Simulation summary

## amorphous In-Ga-Zn-O (In:Ga:Zn = 2:1:1), O atom (bonded to 3 In and 1 Ga; 3.17 Å from the defect) at interstitial H (charge -1; as H on metal; nearest metals In at 1.7 Å, In at 2.1 Å, Zn at 2.5 Å, In at 3.2 Å and In at 3.4 Å)
LAK on r²SCAN geometries results
remark: such values missed their lab check; a learned potential made the glass; usually not the lowest form at this charge; includes a lasting rearrangement of the glass
C_Q (e²qQ/h) of ¹⁷O: 2.89 MHz

## SiTa$_{2}$V$_{3}$ (space group P6$_{3}$/mmc), DFT-r2SCAN optimised crystal structure
r²SCAN + Boltzmann transport with a constant relaxation time results
remark: this method missed its lab check on Hall coefficients for a constant mean free path
ordinary R$_{H}$ (B ∥ a, B → 0, 295 K): 3.85 ×10⁻¹⁰ m³/C
weak-field ordinary Hall constant at 295 K for a c-axis field (positive if hole-like): -0.694 ×10⁻¹⁰ m³/C
directionally averaged low-field Hall coefficient R$_{0}$ at T = 295 K: 2.34 ×10⁻¹⁰ m³/C

## the gas-phase ion-pair formation e⁻ + CrBr3 → CrBr2⁺ + Br⁻ + e⁻
B2GP-PLYP-D3(BJ)//ωB97X-D3(BJ) results
remark: not checked against measurements; spin-contaminated
thermodynamic energy threshold E$_{thr}$ at 0 K: 8.34 eV

## five-coordinate site of α-AlF$_{3}$(01$\bar{1}$2), ligand transfer F* + SiCl2(CH3)2 → Cl* + SiFCl(CH3)2, which hands Cl to a top Al atom (originally bonded to 5 F), cell area 1.92 nm²
rev-vdW-DF2//r²SCAN+rVV10 results
remark: r2SCAN+rVV10 missed its lab check on barriers; the ligand ends on another atom
overall barrier height with desorption, max(E$_{j}$ − E$_{i}$) for state j after state i: 0.79 eV

## single W atom on free-standing 1L 1H-MoS$_{2}$ with one S vacancy in the upper face at ε = +6% (biaxial tension), adatom site after deposition from below
r²SCAN+rVV10 results
Bader charge on the W atom: 0.73 e
atomic moment of tungsten by Hirshfeld analysis: 0.00 Bohr magnetons
total spin moment of the cell: 0 Bohr magnetons
shortest W-S distance: 2.37 Å
shortest W-Mo distance: 2.46 Å

## F at the Σ7 (321)[-111] symmetric tilt grain boundary in fcc Rh, one solute atom per 0.81 nm²
RPBE results
remark: the same calculation in r2SCAN missed its lab check
lowest segregation energy, referenced to a substitutional site in bulk Rh (negative values favour segregation): -1.29 eV

## Ga/Ta co-doped tetragonal HfO$_{2}$ (P42/nmc) with 12.5% Ga and 12.5% Ta on the cation sites, stress-free, Hf$_{24}$Ga$_{4}$Ta$_{4}$O$_{64}$ SQS supercell, one configuration
r2SCAN results
remark: the same calculation in r2SCAN+rVV10 missed its lab check; the tetragonal cell is distorted, and is tetragonal only on average
energy relative to the polar o-phase (Pca2_1): -4.1 meV per formula unit

## Ir (space group Fm$\bar{3}$m), isolated 3.11 nm thick (111) slab, [1$\bar{2}$1] transport, 14 ML slab, 300 K
PBEsol + non-self-consistent spin-orbit coupling on rescaled r²SCAN geometries results
remark: not checked against measurements
ballistic conductance per width G/W at -0.2 eV relative to the Fermi level: 64.6 G₀/nm
ballistic conductance per width G/W at -0.1 eV relative to the Fermi level: 64.5 G₀/nm
ballistic conductance per width G/W at +0.1 eV relative to the Fermi level: 63.4 G₀/nm
ballistic conductance per width G/W at +0.2 eV relative to the Fermi level: 63.7 G₀/nm

## w-AlN:(Be,O) with Be substituting 2.08% of cations and O substituting 2.08% of anions, stress-free, Al$_{47}$BeN$_{47}$O SQS supercell, one configuration, monodomain
LDA results
remark: the same calculation in r2SCAN+rVV10 missed its lab check
piezoelectric charge constant d33: 6.0 pm/V
piezoelectric charge constant d31: -2.4 pm/V
piezoelectric charge constant d15: -3.0 pm/V
d33,f (clamped film, along c): 4.52 pm/V

## hydroxylated wurtzite ZnO(10-10), with 3.0 terminal OH, 3.0 bridging OH and 3.0 H2O per nm², reaction O-H* + Hf(NEtMe)4 → O-Hf(NEtMe)3* + HNEtMe (first ligand exchange), surface supercell of 1.34 nm²
r²SCAN+rVV10 results
remark: not checked against measurements
adsorption energy before reaction, E(adsorbed) − E(separated): -1.54 eV
reaction energy from separated reactants to separated products: -1.85 eV
ΔE$_{rxn}$ from the separated reactants to the separated products, at the most favourable site found: -1.90 eV
product-complex energy relative to the separated reactants (products adsorbed, not yet desorbed): -1.69 eV

## Pt(MeCp)Me3 adsorbed on hydroxylated rutile SnO2(110), with 4.7 terminal OH and 4.7 bridging OH per nm², intact molecule, surface coverage 0.78 nm^-2
HSE06-D3//r²SCAN+rVV10 results
remark: not checked against measurements; the gap nearly closes, so it's sensitive to the cell and method; depends on the slab's thickness
adsorption energy, negative when adsorption is favourable: -0.75 eV

## (0001) surface of β-Si$_{3}$N$_{4}$ covered by 6.0 NH$_{2}$ and 6.0 NH per nm², reaction N-Ti(NMe2)3* + NH3 → N-Ti(NH2)(NMe2)2* + HNMe2 (co-reactant's ligand exchange; following N-H* + Ti(NMe2)4 → N-Ti(NMe2)3* + HNMe2; the grafted Ti is bonded to one NH of the surface), surface supercell of 1.50 nm²
transition-state theory on HSE06-D3(BJ)//r²SCAN+rVV10 results
remark: r2SCAN+rVV10 missed its lab check on barriers
base-10 logarithm of the rate constant (s⁻¹) at 300 °C, with the adsorbed state as the initial state: 7.3
base-10 logarithm of the rate constant (s⁻¹) at 400 °C, with the adsorbed state as the initial state: 8.2

## amorphous In-Ga-Zn-O (In:Ga:Zn = 3:1:2), O atom (bonded to 2 In and 1 Zn at 1.94 to 2.18 Å), defect-free, melt-quenched sample 4
r2SCAN results
remark: such values missed their lab check; a learned potential made the glass
C_Q (e²qQ/h) of ¹⁷O: 2.38 MHz
electric field gradient asymmetry parameter: 0.59

## MoO$_{2}$I$_{2}$(ads) → MoO$_{2}$I(ads) + I(ads) on Mo(110) at an O precoverage of 10.7 nm⁻², A = 1.12 nm²
harmonic transition-state theory on rev-vdW-DF2 results
remark: this method missed its lab check on clean surfaces' barriers; the layer has a lower arrangement that the search missed; the barrier may be far too high, as the path may not begin at the reactant's lowest pose; the layer rearranges into a higher form than its reference, and a lower one may exist; no saddle was found on the path
log₁₀ of the reaction probability per gas-surface collision at 300 °C, without blocking by the layer: 0.0

## amorphous Al2O3 with 7.2 OH per nm², MoO2Cl2 adsorbed on a full inhibitor layer of trichloro(propyl)silane (bound by Si(nPr)Cl3 + H* → SiC3H7Cl2* + HCl; 2.7 per nm²), 1.11 nm² cell
optB88-vdW//r²SCAN+rVV10 results
remark: not checked against measurements; one patch of a glass that a learned potential made; the slab has a lower form
molecular E$_{ads}$, negative for exothermic adsorption: -0.86 eV

## bare W(110) surface, reaction HfCl4 → HfCl3* + Cl* at a full inhibitor layer of bis(dimethylamino)dimethylsilane (bound by SiMe2(NMe2)2 → SiC4H12N* + C2H6N*; 1.3 per nm²), supercell area of 1.48 nm²
r²SCAN+rVV10 results
remark: the inhibitors move aside, over an unknown barrier
q$_{B}$(reacting W, TS) from Bader charge analysis: 0.06 e
q$_{B}$(reacting Hf, TS) from Bader charge analysis: 1.99 e
q$_{B}$(reacting Cl, TS) from Bader charge analysis: -0.66 e